scheelite-type TcTlO₄ by r2SCAN -> net moment 0.0 μB/atom
Ag₂SeO₄ (space group Fddd) by HSE06 -> net moment 0.0 μB/atom
BaCuP (space group P63/mmc) by PBE -> net moment 0.0 μB/atom
Li2YScSe4 (space group R-3m) by HSE06 -> net moment 0.0 μB/atom
WTbB₄ (space group Cmmm) by PBE (remark: 4f moments left out) -> net moment 0.0 μB/atom
Fe₇Re₄Ti₂ (space group R3̄m) by LDA (remark: the magnetic order is undecided) -> net moment 0.3 μB/atom
Cu₃Rb₂O₄ (space group R3̄m) by r²SCAN+rVV10 (remark: the magnetic order is undecided) -> net moment 0.3 μB/atom
La2AgIn (space group Fm-3m) by r2SCAN (remark: the magnetic order is undecided) -> net moment 0.1 μB/atom